Calculated properties

clean (100) surface of copper, tetrakis(dimethylamido)hafnium adsorbed on a full inhibitor layer of aniline (bound by aniline → C6H6N* + ½ H2; 3.9 per nm²), simulation cell cross-section 1.01 nm² / r2SCAN+rVV10 (remark: not checked against measurements) / energy of molecular adsorption, with negative values meaning bound: -0.80 eV
amorphous SiO$_2$ with 4.1×10¹⁴ OH/cm², tris(tert-butoxy)(hydroxy)silane adsorbed on a full inhibitor layer of (dimethylamino)trimethylsilane (bound by SiMe3(NMe2) + H* → SiC3H9* + C2H7N; 2.8 per nm²), simulation cell cross-section 1.45 nm² / rev-vdW-DF2//r2SCAN+rVV10 (remark: not checked against measurements; one patch of a glass that a learned potential made; the slab has a lower form) / energy of molecular adsorption, with negative values meaning bound: -0.68 eV
clean (0001) surface of ruthenium, tricarbonyl(trimethylenemethane)ruthenium adsorbed on a full inhibitor layer of p-toluidine (bound by toluidine → C7H8N* + ½ H2; 1.9 per nm²), simulation cell cross-section 1.57 nm² / rev-vdW-DF2//r2SCAN+rVV10 (remark: not checked against measurements; it binds more strongly between the inhibitors) / energy of molecular adsorption, with negative values meaning bound: -0.43 eV
bare W(110), (diisopropylamino)silane adsorbed on a full inhibitor layer of aniline (bound by aniline → C6H6N* + ½ H2; 2.7 per nm²), less one molecule per cell,, 1.48 nm² cell / r2SCAN+rVV10 (remark: not checked against measurements) / energy of molecular adsorption, with negative values meaning bound: -3.86 eV
aminated monoclinic HfO2(001), with 3.8 bridging NH2 and 3.8 bridging OH per nm², tricarbonyl(trimethylenemethane)ruthenium adsorbed, 1.06 nm² cell / ωB97M-V//r2SCAN+rVV10 (remark: not checked against measurements; a lower, reacted state exists; the slab has a lower form) / energy of molecular adsorption, with negative values meaning bound: -0.74 eV
TiN(100) (clean surface), RuO4 adsorbed on a full inhibitor layer of 1-hexyne (bound by BuCCH → C6H9* + ½ H2; 5.6 per nm²), simulation cell cross-section 1.78 nm² / rev-vdW-DF2//r2SCAN+rVV10 (remark: not checked against measurements; it binds more strongly between the inhibitors; its electronic state is in doubt; the adsorbed precursor is ionized, so this holds only at about one per cell) / energy of molecular adsorption, with negative values meaning bound: -0.69 eV
clean (110) surface of molybdenum, MoCl5 adsorbed on a full inhibitor layer of hexanethiol (bound by HexSH → C6H13S* + ½ H2; 5.9 per nm²), less one molecule per cell,, simulation cell cross-section 1.54 nm² / optB88-vdW//r2SCAN+rVV10 (remark: not checked against measurements; it binds more strongly between the inhibitors; the adsorbed precursor is ionized, so this holds only at about one per cell; the reference layer relaxed to a lower form) / energy of molecular adsorption, with negative values meaning bound: -1.67 eV
a-Al$_2$O$_3$ with 7.2 F/nm², tricarbonyl(2,3-dimethylbutadiene)ruthenium adsorbed, simulation cell cross-section 1.11 nm² / rev-vdW-DF2//r2SCAN+rVV10 (remark: not checked against measurements; one patch of a glass that a learned potential made; the slab has a lower form) / energy of molecular adsorption, with negative values meaning bound: -1.07 eV
H-covered Si$_{0.5}$Ge$_{0.5}$(100)-(2×1) in which both atoms of every dimer carry one H each, Si3H8 adsorbed, simulation cell cross-section 1.22 nm² / r2SCAN+rVV10 (remark: not checked against measurements; one random arrangement of the alloy) / energy of molecular adsorption, with negative values meaning bound: -0.45 eV
Cu$_2$O(100) model of the Cu native oxide, with 5.6 bridging OH sites per nm², tetrakis(dimethylamido)hafnium adsorbed on a full inhibitor layer of acetylacetone (enol) (bound by Hacac + OH* → C5H7O2* + H2O; 2.8 per nm²), less one molecule per cell,, simulation cell cross-section 1.43 nm² / r2SCAN+rVV10 (remark: not checked against measurements) / energy of molecular adsorption, with negative values meaning bound: -1.03 eV